Computed values

r²SCAN with spin–orbit coupling gives Ba₂ZnBiAs (P2₁/m) (remark: The undoped crystal's own electrons and holes change the coefficient by 10 μV/K or more up to 10¹⁸ per cm³ at 600 K and up to 10¹⁹ at 900 K, and the second set's often at heavier doping and lower temperature too. Those values hang on the gap, and on giving electrons and holes the same relaxation time. r2SCAN usually makes a gap too narrow. HSE06 gives these bands a gap of 0.57 eV) an undoped electrical conductivity over relaxation time along the third principal axis at 300 K of 0.00060 ×10¹⁸ per Ω m s, an undoped electrical conductivity over relaxation time along the third principal axis at 600 K of 0.067 ×10¹⁸ per Ω m s and an undoped electrical conductivity over relaxation time along the third principal axis at 900 K of 0.36 ×10¹⁸ per Ω m s.

r²SCAN with spin–orbit coupling predicts that La₄O₄Se₂S (Amm2) has an intrinsic a-axis conductivity per unit relaxation time (σa/τ) at T = 900 K of 0.00022 ×10¹⁸ per Ω m s, an intrinsic b-axis conductivity normalised by the relaxation time τ at 900 K of 3.4e-05 ×10¹⁸ per Ω m s and an intrinsic σ/τ along c at 900 K of 6.2e-06 ×10¹⁸ per Ω m s.

r²SCAN with spin–orbit coupling predicts that YbMgSn (P-62m) (remark: The undoped crystal's own electrons and holes change the coefficient by 10 μV/K or more up to 10²¹ per cm³ at 300 K, up to 10²¹ at 600 K and up to 10²¹ at 900 K, and the second set's often at heavier doping and lower temperature too. Those values, of which some even have their sign reversed, hang on the overlap, and on giving electrons and holes the same relaxation time. r2SCAN can close a real gap; The holes are so heavy that they may hop rather than move in bands, which the calculation assumes) has an undoped conductivity σ divided by scattering time τ at 300 K of 24 ×10¹⁸ per Ω m s, an undoped conductivity σ divided by scattering time τ at 600 K of 67 ×10¹⁸ per Ω m s and an undoped conductivity σ divided by scattering time τ at 900 K of 99 ×10¹⁸ per Ω m s.

r²SCAN with spin–orbit coupling predicts that SrYCuTeS₂ (Cmcm) (remark: The undoped crystal's own electrons and holes change the coefficient by 10 μV/K or more up to 10¹⁸ per cm³ at 900 K, and the second set's often at heavier doping and lower temperature too. Those values hang on the gap, and on giving electrons and holes the same relaxation time. r2SCAN usually makes a gap too narrow. HSE06 gives these bands a gap of 1.42 eV) has an intrinsic a-axis conductivity per unit relaxation time (σa/τ) at T = 600 K of 0.0015 ×10¹⁸ per Ω m s, an intrinsic a-axis conductivity per unit relaxation time (σa/τ) at T = 900 K of 0.056 ×10¹⁸ per Ω m s, an intrinsic b-axis conductivity normalised by the relaxation time τ at 600 K of 0.00011 ×10¹⁸ per Ω m s, an intrinsic b-axis conductivity normalised by the relaxation time τ at 900 K of 0.0039 ×10¹⁸ per Ω m s, an intrinsic σ/τ along c at 600 K of 0.00044 ×10¹⁸ per Ω m s and an intrinsic σ/τ along c at 900 K of 0.016 ×10¹⁸ per Ω m s.

r²SCAN with spin–orbit coupling predicts that HgZnTe₂ (Cm) (remark: The undoped crystal's own electrons and holes change the coefficient by 10 μV/K or more up to 10¹⁸ per cm³ at 600 K and up to 10¹⁹ at 900 K, and the second set's often at heavier doping and lower temperature too. Those values, of which some even have their sign reversed, hang on the gap, and on giving electrons and holes the same relaxation time. r2SCAN usually makes a gap too narrow. HSE06 gives these bands a gap of 0.72 eV) has an undoped electrical conductivity over relaxation time along the third principal axis at 300 K of 0.0015 ×10¹⁸ per Ω m s, an undoped electrical conductivity over relaxation time along the third principal axis at 600 K of 0.094 ×10¹⁸ per Ω m s and an undoped electrical conductivity over relaxation time along the third principal axis at 900 K of 0.45 ×10¹⁸ per Ω m s.

r²SCAN with spin–orbit coupling gives CaPtP (Pmc21) (remark: The undoped crystal's own electrons and holes change the coefficient by 10 μV/K or more up to 10²⁰ per cm³ at 300 K, up to 10²⁰ at 600 K and up to 10²¹ at 900 K, and the second set's often at heavier doping and lower temperature too. Those values, of which some even have their sign reversed, hang on the overlap, and on giving electrons and holes the same relaxation time. r2SCAN can close a real gap. HSE06 gives these bands no gap) an intrinsic σ/τ along c at 300 K of 6.1 ×10¹⁸ per Ω m s, an intrinsic σ/τ along c at 600 K of 8.1 ×10¹⁸ per Ω m s and an intrinsic σ/τ along c at 900 K of 12 ×10¹⁸ per Ω m s.

HSE06 with spin–orbit coupling predicts that BaCaTe₂ (R-3m) has an intrinsic a-axis conductivity per unit relaxation time (σa/τ) at T = 900 K of 5.8e-05 ×10¹⁸ per Ω m s and an intrinsic σ/τ along c at 900 K of 6e-05 ×10¹⁸ per Ω m s.

r²SCAN with spin–orbit coupling predicts that Sr₄Bi₂O (P2₁/m) (remark: The undoped crystal's own electrons and holes change the coefficient by 10 μV/K or more up to 10¹⁹ per cm³ at 600 K and up to 10²⁰ at 900 K, and the second set's often at heavier doping and lower temperature too. Those values, of which some even have their sign reversed, hang on the gap, and on giving electrons and holes the same relaxation time. r2SCAN usually makes a gap too narrow. HSE06 gives these bands a gap of 0.14 eV) has an undoped conductivity σ divided by scattering time τ at 300 K of 0.019 ×10¹⁸ per Ω m s, an undoped conductivity σ divided by scattering time τ at 600 K of 0.30 ×10¹⁸ per Ω m s and an undoped conductivity σ divided by scattering time τ at 900 K of 0.97 ×10¹⁸ per Ω m s.